Computed values

compound; system; functional; remark; Bader charge of the reacting Si atom at the transition state [e]
hydroxylated α-cristobalite SiO2(101) (4.9 OH/nm², single silanols); "etch step (*O)2Si(OH)2 + H2O(g) → (*O)Si(OH)3 + *OH (H2O breaking the Si-O back bond, with a neighbouring group of the surface as the proton's relay; once the site has reacted with 1 H2O), 1.63 nm² supercell"; r2SCAN+rVV10; charges from the smooth valence density; 3.25